Computed values

intermetallic Y3Rh2CoGa8 [Immm] | GGA-PBE | calculated gap between filled and empty bands at the mesh's k-points, which can be wider than the band gap (0 if under 0.1 eV) 0.00 eV
rock-salt CsBr [Fm-3m] | DFT-LDA (remark: doubtful) | hole mass (harmonic mean over directions) 1.532 m_e